## Na₂PbMgO₄ in P2/m
r2SCAN with spin–orbit coupling results
spin-orbit-induced spin splitting in the valence band: 0.00 meV
VB spin-splitting coefficient α: 0.00 eV Å
conduction-band spin splitting: 0.00 meV
spin-splitting strength α in the conduction band: 0.00 eV Å

## K₅LiBr₆ in C2/m
r2SCAN with spin–orbit coupling results
spin-orbit-induced spin splitting in the valence band: 0.00 meV
VB spin-splitting coefficient α: 0.00 eV Å
conduction-band spin splitting: 0.00 meV
spin-splitting strength α in the conduction band: 0.00 eV Å

## Hg2ReO5 in P-1
r2SCAN with spin–orbit coupling results
spin-orbit-induced spin splitting in the valence band: 0.00 meV
VB spin-splitting coefficient α: 0.00 eV Å
conduction-band spin splitting: 0.00 meV
spin-splitting strength α in the conduction band: 0.00 eV Å

## RbCdBr₂F in P2₁/m
r2SCAN with spin–orbit coupling results
spin-orbit-induced spin splitting in the valence band: 0.00 meV
VB spin-splitting coefficient α: 0.00 eV Å
conduction-band spin splitting: 0.00 meV
spin-splitting strength α in the conduction band: 0.00 eV Å

## K₂Zn₃SnP₄ in Cm
r2SCAN with spin–orbit coupling results
spin-orbit-induced spin splitting in the valence band: 0.00 meV
conduction-band spin splitting: 0.00 meV
spin-splitting strength α in the conduction band: 0.12 eV Å

## C12H28B10Si2 in C2/m
r2SCAN with spin–orbit coupling results
spin-orbit-induced spin splitting in the valence band: 0.00 meV
VB spin-splitting coefficient α: 0.00 eV Å
conduction-band spin splitting: 0.00 meV
spin-splitting strength α in the conduction band: 0.00 eV Å

## CdAl₄O₇ in C2/c
r2SCAN with spin–orbit coupling results
spin-orbit-induced spin splitting in the valence band: 0.00 meV
VB spin-splitting coefficient α: 0.00 eV Å
conduction-band spin splitting: 0.00 meV
spin-splitting strength α in the conduction band: 0.00 eV Å

## HfZr2Au4Sn4 in I-42m
r2SCAN with spin–orbit coupling results
spin-orbit-induced spin splitting in the valence band: 5 meV
VB spin-splitting coefficient α: 0.28 eV Å
conduction-band spin splitting: 24 meV
spin-splitting strength α in the conduction band: 0.28 eV Å